Formula; Symmetry; System; Theory; Remark; Result
cubic ruthenium monosilicide (RuSi); Pm-3m; O bound to the Ru vacancy, O next to 2 Si and 1 Ru; r²SCAN; -; "vibrational energy ħω of O in the fixed host (lowest of three modes) 51 meV; vibrational energy ħω of O in the fixed host (middle of three modes) 57 meV; vibrational energy ħω of O in the fixed host (highest of three modes) 65 meV"
Nb; Im-3m; interstitial O, most stable site, O next to 6 Nb; r²SCAN; -; "vibrational energy ħω of O in the fixed host (lowest of three modes) 42 meV; vibrational energy ħω of O in the fixed host (middle of three modes) 42 meV; vibrational energy ħω of O in the fixed host (highest of three modes) 78 meV"
hexagonal tungsten monocarbide (WC); P-6m2; diffusion of interstitial O, at the highest saddle for diffusion in three dimensions, O next to 1 C and 1 W; r²SCAN; -; "vibrational energy ħω of O in the fixed host (lower of two modes across the path) 72 meV; vibrational energy ħω of O in the fixed host (higher of two modes across the path) 109 meV"
Pt; Fm-3m; O trapped at a vacancy, O next to 3 Pt; r²SCAN; run without spin, though r2SCAN would give the crystal moments; "vibrational energy ħω of O in the fixed host (lowest of three modes) 48 meV; vibrational energy ħω of O in the fixed host (middle of three modes) 63 meV; vibrational energy ħω of O in the fixed host (highest of three modes) 63 meV"
tetragonal dititanium nitride (Ti2N); P4_2/mnm; diffusion of interstitial O, at the highest saddle for diffusion in three dimensions, O next to 6 Ti, host N displaced off the lattice sites; r²SCAN; -; "vibrational energy ħω of O in the fixed host (lowest of three modes) 37 meV; vibrational energy ħω of O in the fixed host (middle of three modes) 41 meV; vibrational energy ħω of O in the fixed host (highest of three modes) 76 meV"
V; Im-3m; interstitial O, most stable site, O next to 6 V; r²SCAN; run without spin, though r2SCAN would give the crystal moments; "vibrational energy ħω of O in the fixed host (lowest of three modes) 54 meV; vibrational energy ħω of O in the fixed host (middle of three modes) 54 meV; vibrational energy ħω of O in the fixed host (highest of three modes) 84 meV"
tetragonal titanium trialuminide (TiAl3); I4/mmm; O at an interstitial site (O_i), another low site, O next to 3 Al and 1 Ti, 1.61 Å from the nearest ideal Al site; r²SCAN; -; "vibrational energy ħω of O in the fixed host (lowest of three modes) 50 meV; vibrational energy ħω of O in the fixed host (middle of three modes) 61 meV; vibrational energy ħω of O in the fixed host (highest of three modes) 68 meV"
cubic hafnium(III) nitride (HfN); Fm-3m; O at an interstitial site (O_i), most stable site, O next to 4 Hf and 4 N; r²SCAN; -; "vibrational energy ħω of O in the fixed host (lowest of three modes) 88 meV; vibrational energy ħω of O in the fixed host (middle of three modes) 88 meV; vibrational energy ħω of O in the fixed host (highest of three modes) 88 meV"